With transition-state theory on optB88-vdW//r2SCAN+rVV10, we obtain for the reaction O-H* + AlH3(NMe3) → O-AlH2(NMe3)* + H2 (AlH3(NMe3) = trihydrido(trimethylamine)aluminium) on methylated a-SiO₂ (SiOCH model) with 2.8 Si-CH₃ and 1.4 OH per nm² (cell footprint 1.45 nm², gas pressure set to 10 Pa) (remark: r2SCAN+rVV10 missed its lab check on sticking probabilities; one patch of a glass that a learned potential made; the slab may have a lower form) an Arrhenius activation energy of the reaction from the adsorbed state at 250 °C of 0.46 eV, a log10 of the first-order rate constant for reaction of the adsorbed species, in s⁻¹, at 250 °C of 7.2, a common logarithm of the rate coefficient for the reverse process (per second) at 250 °C of -6.8 and a log10 of the reactive sticking coefficient at 250 °C of -1.2.